Simulation summary

formula  symmetry  method  volume [A^3/atom]
PtSe  R3̄m, rhombohedral  r2SCAN+rVV10  19.6
Sc2NbCu  P4/mmm  r²SCAN  18.7
Co₂MgTa  P4/mmm, tetragonal  r²SCAN  14.6
FeSi₃Zr₃  C2/m, monoclinic  r²SCAN  16.7
Sc₂Th  R3̄m, rhombohedral  r²SCAN  27.1
ordered NiRhGe₀.₅Si₀.₅  Pmc2₁, orthorhombic  r²SCAN  12.4
ordered Ba₀.₅Ca₀.₅Pt₅  Pmmm, orthorhombic  r²SCAN  18.8
Sc4RuIr  P4/mmm  r²SCAN  20.3
F₅GeSb  P1, triclinic  r2SCAN+rVV10  15.8
CuLi₃S₆Zr₂  C2/m, monoclinic  r²SCAN  17.7
BCaPd₃  Cmcm, orthorhombic  r²SCAN  15.6
AcK₄Np₃O₁₂  Im3̄m, cubic  r²SCAN  16.6
PdSnS4  P2/m  r2SCAN+rVV10  20.6
CuF₆NaRh  P4₂nm, tetragonal  r²SCAN  12.1
FS₂SrU  P4/nmm, tetragonal  r²SCAN  22.4
AgGa₅Sc₆  Cmmm, orthorhombic  r²SCAN  18.9